We ran r2SCAN on RuAlO<sub>3</sub> (P2<sub>1</sub>/c, monoclinic) and found that its signed distance to the hull of all other phases (positive above) is 76 meV per atom, its atomization energy per atom is 5.80 eV atom⁻¹ and its DOS at the Fermi level is 0.14 per eV per atom. We ran r²SCAN+rVV10 on MoAl<sub>2</sub>Se<sub>4</sub> (P1, triclinic) and found that its signed distance to the hull of all other phases (positive above) is 57 meV per atom. We ran r2SCAN on Pt<sub>2</sub>FeW (I4/mmm, tetragonal) and found that its signed distance to the hull of all other phases (positive above) is 94 meV per atom. We ran r²SCAN+U on Mn<sub>2</sub>O<sub>5</sub>P (C2/c, monoclinic) and found that its signed distance to the hull of all other phases (positive above) is 21 meV per atom. When Mn<sub>3</sub>Ba<sub>3</sub>O<sub>7</sub> (Cc, monoclinic) is calculated with r2SCAN, the signed distance to the hull of all other phases (positive above) is 39 meV per atom. We ran vdW-DF3-opt2 on AgSbTeS (Pnma, orthorhombic) and found that its signed distance to the hull of all other phases (positive above) is 57 meV per atom. We ran r²SCAN+U on Ti<sub>9</sub>Fe<sub>21</sub>O<sub>40</sub> (P1, triclinic) and found that its signed distance to the hull of all other phases (positive above) is 15 meV per atom. We ran r2SCAN on trimanganese silicide (Mn<sub>3</sub>Si) (Pm-3m, cubic) and found that its signed distance to the hull of all other phases (positive above) is 51 meV per atom and its DOS at the Fermi level is 0.45 per eV per atom.